DFT results

SiO2 on pseudomorphic Si0.75Ge0.25(001) with the in-plane lattice constant of Si, Si dangling bond (backed by two Si and one Ge, a model of the Pb1 centre) near the interface, 1.0 Å into the Si0.75Ge0.25 from interface 1, total charge +1, reaction: Si-H + H in a bond of the channel → bare Si + H2 by r2SCAN (remark: one path at one site in one model; an end point may not be fully relaxed; the reactants have a lower arrangement; the same calculation in HSE06 missed its lab check) → energy of the initial state relative to the neutral dangling bond alone, H2 in the gas and a hole at the valence edge of Si0.75Ge0.25 0.37 eV